Calculated properties

Crystal	Case	Theory	Remark	Base-10 logarithm of the Arrhenius A factor for reaction from the adsorbed precursor state in s⁻¹ at 250 °C	lg(k/s⁻¹) for the reaction starting from the adsorbed state, 250 °C
bare Cu(111)	reaction [C6H5N]H* + Ta(NMe2)5 → [C6H5N]Ta(NMe2)4* + HNMe2 (Ta(NMe2)5 = pentakis(dimethylamido)tantalum) at a full inhibitor layer of aniline (bound by aniline → C6H6N* + ½ H2; 5.4 per nm²), 1.48 nm² cell, gas at 10 Pa	transition-state theory on r2SCAN+rVV10	not checked against measurements; a lower path may exist; an inhibitor lifts off the surface, over an unknown barrier; from a constrained structure, not a true saddle; includes a rearrangement of the surface; its electronic state is in doubt; with estimated vibrations	14.1	-61.8
clean TiN (100) facet	reaction LaCp3 → C15H14La* + H* (by C-H scission, with the H going to the surface's N; LaCp3 = tris(cyclopentadienyl)lanthanum), surface cell area 1.16 nm², p = 10 Pa	transition-state theory on r2SCAN+rVV10	this method missed its lab check on sticking probabilities; with estimated vibrations	13.6	7.7
a-HfO2 slab with 6.7 surface OH per nm²	reaction O-H* + HfCpCl3 → O-HfCl3* + CpH (HfCpCl3 = trichloro(cyclopentadienyl)hafnium) at a full inhibitor layer of aniline (bound by aniline + OH* → C6H6N* + H2O; 4.2 per nm²), less one molecule per cell,, surface cell area 1.19 nm², p = 10 Pa	transition-state theory on r2SCAN+rVV10	not checked against measurements; one patch of a glass that a learned potential made; with estimated vibrations	12.0	-0.7
NH2/NH-terminated amorphous Si3N4 (4.3 NH2/nm², 4.3 NH/nm²)	reaction N-H* + HfCp(NMe2)3 → N-Hf(C5H5)(NMe2)2* + HNMe2 (HfCp(NMe2)3 = (cyclopentadienyl)tris(dimethylamido)hafnium) at a full inhibitor layer of octylphosphonic acid (bound by OctPO3H2 + NH2* → PC8H18O3* + NH3; 4.3 per nm²), less one molecule per cell,, surface cell area 1.16 nm², p = 10 Pa	transition-state theory on r2SCAN+rVV10	not checked against measurements; from a constrained structure, not a true saddle; its edge-sharing tetrahedra may be unusually reactive; one patch of a glass that a learned potential made; the reference layer relaxed to a lower form; the slab has a lower form; with estimated vibrations	11.0	-49.9
bare cubic-phase TaN(100) with a distortion	reaction Ru(chd)(CO)3 → RuC9H8O3* (in which its C bonds to the surface's N; Ru(chd)(CO)3 = tricarbonyl(1,3-cyclohexadiene)ruthenium), surface cell area 1.54 nm², p = 10 Pa	transition-state theory on r2SCAN+rVV10	this method missed its lab check on sticking probabilities; a structure isn't fully relaxed; the ideal slab's distortion is peculiar to this cell; with estimated vibrations	13.4	1.7
pristine Mo(110)	reaction Si(OH)(OtBu)3 → Si(OH)(OtBu)2* + OtBu* (Si(OH)(OtBu)3 = tris(tert-butoxy)(hydroxy)silane) at a full inhibitor layer of butanethiol (bound by BuSH → C4H9S* + ½ H2; 5.9 per nm²), surface cell area 1.54 nm², p = 10 Pa	transition-state theory on r2SCAN+rVV10	not checked against measurements; a structure isn't fully relaxed; a surface atom is drawn up, over an unknown barrier; from a constrained structure, not a true saddle; with estimated vibrations	11.8	-88.5
bare Ru(0001)	reaction CoCp2 → Co(C5H5)* + C5H5* (CoCp2 = bis(cyclopentadienyl)cobalt) at a full inhibitor layer of butanethiol (bound by BuSH → C4H9S* + ½ H2; 5.7 per nm²), less one molecule per cell,, 1.57 nm² cell, gas at 10 Pa	transition-state theory on r2SCAN+rVV10	not checked against measurements; an upper limit; from a constrained structure, not a true saddle; the true top may be higher; with estimated vibrations	11.3	-1.4
β-Mo2N-type W2N(001), tetragonal, bare	reaction Ru(tmm)(CO)3 → Ru(tmm)(CO)2* + CO* (Ru(tmm)(CO)3 = tricarbonyl(trimethylenemethane)ruthenium), surface cell area 1.46 nm², p = 10 Pa	transition-state theory on r2SCAN+rVV10	this method missed its lab check on sticking probabilities; an unconfirmed saddle; the adsorbed molecule has a nearly broken bond; the saddle may be that of another motion; the slab has a lower form; with estimated vibrations	13.0	6.2
(101) face of α-cristobalite (SiO2) bearing 4.9 OCH3 groups per square nanometer	reaction RuO4 → RuO4* (with its Ru=O added across a bond of the surface's Si, which opens), surface cell area 1.63 nm², p = 10 Pa	transition-state theory on r2SCAN+rVV10	this method missed its lab check on sticking probabilities; with estimated vibrations	11.0	-6.3
bare W(110)	reaction Mo(cht)(CO)3 → C10H7MoO3* + H* (by C-H scission; Mo(cht)(CO)3 = tricarbonyl(cycloheptatriene)molybdenum) at a full inhibitor layer of butanal (bound by butanal → C4H7O* + ½ H2; 4.0 per nm²), less one molecule per cell,, 1.48 nm² cell, gas at 10 Pa	transition-state theory on r2SCAN+rVV10	not checked against measurements; the inhibitors move aside, over an unknown barrier; with estimated vibrations	13.1	-17.0
pristine Pt(111)	reaction Hf(NMe2)4 → C8H23HfN4* + H* (by C-H scission; Hf(NMe2)4 = tetrakis(dimethylamido)hafnium) at a full inhibitor layer of butylphosphonic acid (bound by BuPO3H2 → PC4H10O3* + ½ H2; 4.8 per nm²), surface cell area 1.67 nm², p = 10 Pa	transition-state theory on r2SCAN+rVV10	not checked against measurements; from a constrained structure, not a true saddle; its electronic state is in doubt; other bonds change too; with estimated vibrations	13.1	-44.8
clean C54-TiSi2(001) surface	reaction Ru(C6H6)(chd) → Ru(C6H6)* + chd* (Ru(C6H6)(chd) = (benzene)(1,3-cyclohexadiene)ruthenium), surface cell area 1.57 nm², p = 10 Pa	transition-state theory on r2SCAN+rVV10	this method missed its lab check on sticking probabilities; from a constrained structure, not a true saddle; the adsorbed molecule has a nearly broken bond; the slab has a lower form; with estimated vibrations	14.1	5.1